Computed values

A Cl atom (in Cl3H3MoN2; bonded to Mo; one of 3 alike) of the adsorbed product of the step N-MoCl4* + N2H4 → N-MoCl3(NHNH2)* + HCl (earlier: MoCl5 binds at N-H and loses Cl as HCl) on β-Si3N4(0001) surface with 6.0 NH2 and 6.0 NH groups per nm² (coverage = 0.67/nm2) was studied in r²SCAN+rVV10 (remark: the product may have lower forms), where its chlorine–molybdenum bond length equals 2.37 Å and its z coordinate relative to the highest non-hydrogen atom of the slab without adsorbate equals 2.3 Å. A surface Hf atom (bonded to 5 O and F, and to N of the adsorbate; 3.3 Å below the adsorbate-free surface's top heavy atom) beside intact adsorbed pyridine on amorphous HfO2 with 6.7 F atoms/nm² (coverage = 0.84/nm2) was studied in HSE06 ΔSCF on r²SCAN+rVV10 geometries (remark: its lab check passed, but had no case like this; one small patch, and a learned potential made the glass; the surface is metastable, as it has a lower form; its calibration, in a metal, may not carry over; less sure for a transition metal in a compound), where its Hf 4f7/2 BE (vs. E_vac of the adsorbate-free surface, one-point calibration to experiment) equals 22.59 eV. Within optB88-vdW//rev-vdW-DF2, the reaction CH3NC(CH3)N* + O* → CH3C(N)NCH2* + OH* on Cu(111) (remark: the same calculation in rev-vdW-DF2 missed its lab check) is found to have a barrier height from the separately adsorbed reactants of 0.82 eV. Within harmonic transition-state theory on r²SCAN+rVV10//rev-vdW-DF2, the reaction CH3C(CH2)NCCHN* → CH3C(CH)NCCHN* + H* on Al/Co-terminated CoAl(110) (remark: the same calculation in rev-vdW-DF2 missed its lab check on barriers; the slab's lower magnetic state isn't used) is found to have a log10(kf/s⁻¹) at 200 °C of 11.7, a log10(kf/s⁻¹) at 300 °C of 12.0 and a log10(kf/s⁻¹) at 400 °C of 12.2.